When CdAl₂SnO₆ (P3̄m1, trigonal) ((0001) in-plane biaxial strain of +1.5%) is calculated with r²SCAN+D3(BJ), the lattice constant a is 3.201 Å, the density is 5.567 g/cm³, the mean distance to the nearest neighbour is 1.912 Å, the shortest distance from Al to its first shell of neighbours is 1.697 Å and the longest distance from Al to its first shell of neighbours is 1.902 Å.
We ran RPBE on NaSnP (P6₃mc, hexagonal) ((101̄0) in-plane biaxial strain of +1%) and found that its hole mass (harmonic mean over directions) is 0.457 m_e, its energy relative to the unstrained cell is 0.991 meV/atom and its mean in-plane stress, positive in tension is 0.585 GPa.